formula, symmetry, system, method, remark, result
Nb2N3, Pnma, (100) surface, RPBE, -, adsorption energy of O by RPBE 0.887 eV
gamma-TiAl, "P4/mmm, no. 123", "(101)-oriented surface, slab: large", RPBE, -, adsorption energy of O by RPBE -2.486 eV
YTi4Co5, P4/mmm, (001) surface, RPBE, -, adsorption energy of O by RPBE -2.26 eV; adsorption energy of C by RPBE 2.02 eV; adsorption energy of C less that of O by RPBE 4.273 eV
tetragonal LiIrSn4, "I4/mcm, no. 140", (001)-oriented surface, RPBE, -, adsorption energy of O by RPBE 0.54 eV; adsorption energy of OOH by RPBE 2.98 eV; adsorption energy of O less that of OOH by RPBE -2.44 eV
HfTa3Si2, Fmm2, -, RPBE, −1.86 eV on another face, adsorption energy of O by RPBE -2.503 eV
D8m W5Si3, -, -, RPBE, −1.07 eV on another face, adsorption energy of O by RPBE -1.37 eV
gamma′-Fe3NiN, -, (100)-oriented surface, RPBE, -, adsorption energy of O by RPBE -0.782 eV
orthorhombic Ti5MnCo6, "Immm, no. 71", "(001)-oriented surface, slab: large", RPBE, -, adsorption energy of O by RPBE -2.259 eV
tetragonal ZrCoBC, "P4/nmm, no. 129", "(111)-oriented surface, slab: large", RPBE, -, adsorption energy of O by RPBE -1.04 eV
monoclinic RuNbO4, "C2/m, no. 12", (201)-oriented surface, RPBE, -, adsorption energy of O by RPBE 0.83 eV; adsorption energy of Cl by RPBE -0.47 eV; adsorption energy of O less that of Cl by RPBE 1.30 eV
tetragonal FeCuAl, "P4/nmm, no. 129", "(103)-oriented surface, slab: large", RPBE, -, adsorption energy of O by RPBE -0.673 eV
orthorhombic Cu2GeSe3, Imm2, (010) surface, RPBE, -, adsorption energy of O by RPBE 2.19 eV; adsorption energy of OH by RPBE 1.20 eV; adsorption energy of O less that of OH by RPBE 0.99 eV
tetragonal CaPd4Sn2, "P4_2/mnm, no. 136", "(211)-oriented surface, slab: large", RPBE, -, adsorption energy of O by RPBE -0.14 eV
hexagonal Rh2BiSb, "P-6m2, no. 187", (10-10)-oriented surface, RPBE, -, adsorption energy of O by RPBE 1.75 eV
rhombohedral HfTiN2, "R-3m, no. 166", "(10-14)-oriented surface, slab: large", RPBE, -, adsorption energy of O by RPBE -0.85 eV
tetragonal W2B, "I4/mcm, no. 140", "(001)-oriented surface, slab: large", RPBE, -, adsorption energy of O by RPBE -1.71 eV
tetragonal TaNb4C4, "I4/m, no. 87", (001)-oriented surface, RPBE, -, adsorption energy of O by RPBE -1.116 eV
hexagonal TaB2, -, (10-11)-oriented surface, RPBE, -, adsorption energy of O by RPBE -1.19 eV
A15 Mo3Ge, -, (100)-oriented surface, RPBE, -, adsorption energy of O by RPBE -1.24 eV; adsorption energy of C by RPBE 1.80 eV; adsorption energy of C less that of O by RPBE 3.04 eV
Ni3CdN, Pm-3m, (100) surface, RPBE, -, adsorption energy of O by RPBE 0.69 eV
permingeatite (Cu3SbSe4), -, (102)-oriented surface, RPBE, -, adsorption energy of O by RPBE 1.98 eV; adsorption energy of OH by RPBE 0.69 eV; adsorption energy of O less that of OH by RPBE 1.29 eV
cubic ScPt7, "Fm-3m, no. 225", (111)-oriented surface, RPBE, -, adsorption energy of O by RPBE 0.49 eV
tetragonal YZrGa, "I4/mmm, no. 139", (001)-oriented surface, RPBE, -, adsorption energy of O by RPBE -1.75 eV
trigonal Ti3VC2Sb2, "P3m1, no. 156", (0001)-oriented surface, RPBE, -, adsorption energy of O by RPBE -1.574 eV
MoSi2-type Zr2Pd, "I4/mmm, no. 139", "(103)-oriented surface, slab: large", RPBE, -, adsorption energy of O by RPBE -3.30 eV; adsorption energy of CO by RPBE -2.73 eV; adsorption energy of O less that of CO by RPBE -0.574 eV
monoclinic Hf6C5, "C2/m, no. 12", -, RPBE, -, adsorption energy of O by RPBE -2.899 eV
orthorhombic CeNi5B2, "Immm, no. 71", -, RPBE, -, adsorption energy of O by RPBE -1.42 eV; adsorption energy of C by RPBE 1.98 eV; adsorption energy of C less that of O by RPBE 3.40 eV
monoclinic Fe2Co5, "C2/m, no. 12", "(112)-oriented surface, slab: large", RPBE, -, adsorption energy of O by RPBE -0.142 eV
orthorhombic CaRh2B2, "Fddd, no. 70", "(111)-oriented surface, slab: large", RPBE, -, adsorption energy of O by RPBE -1.85 eV
K2Zn5As4, Cmcm, (100) surface, RPBE, relaxed again to a volume 11% larger than its try's, adsorption energy of O by RPBE 0.80 eV; adsorption energy of CO by RPBE -0.11 eV; adsorption energy of O less that of CO by RPBE 0.91 eV
tetragonal BaCu9Sn4, "I4/mcm, no. 140", (001)-oriented surface, RPBE, -, adsorption energy of O by RPBE 0.407 eV; adsorption energy of OOH by RPBE 2.74 eV; adsorption energy of O less that of OOH by RPBE -2.33 eV
tetragonal TlCu6S4, "I4/mmm, no. 139", (001)-oriented surface, RPBE, relaxed again to a volume 8% larger than its try's, adsorption energy of O by RPBE 2.06 eV